Fr2AgBiBr2Cl4 [I4/mmm, #139] by DFT-PBEsol → enthalpy of formation -1.32 eV per atom
BAl3N2As2 [P3m1, #156] by DFT-r2SCAN → enthalpy of formation -0.05 eV per atom
Mn4Zn3GaGe4 [Amm2] by DFT (LDA) (remark: doubtful: it includes the strain energy of another functional's geometry) → enthalpy of formation -0.03 eV per atom
Li2Ge4Sb5As [Cm, #8] by DFT-r2SCAN → enthalpy of formation -0.07 eV per atom
TiNbAl [P63/mmc] by DFT (LDA) → enthalpy of formation -0.34 eV per atom
B4PAs2Sb [R3m, #160] by r2SCAN+D4 → enthalpy of formation -0.02 eV per atom
ICl [P2_1/c, #14] by BEEF-vdW (remark: doubtful: it relaxed to a cell whose proportions differ from the given one's by over 8%) → enthalpy of formation -0.38 eV per atom [expt.: formation enthalpy -33.6 kJ/mol]
InAl3As3P [Pm, #6] by AM05 (remark: doubtful: it includes the strain energy of another functional's geometry) → enthalpy of formation -0.36 eV per atom
barium magnesium telluride (BaMgTe2) [R-3m, #166] by rMS-RPBEl → enthalpy of formation -1.31 eV per atom
cesium zinc arsenide (CsZnAs) [P6_3/mmc, #194] by DFT-r2SCAN → enthalpy of formation -0.56 eV per atom
magnesium zinc selenide (Mg4ZnSe5) [R-3m, #166] by MACE-MPA-0 (machine-learned potential) → enthalpy of formation -1.08 eV per atom
yttrium scandium nitride (Y2Sc6N) [Fm-3m, #225] by DFT (LDA) (remark: doubtful: it includes the strain energy of another functional's geometry) → enthalpy of formation -0.45 eV per atom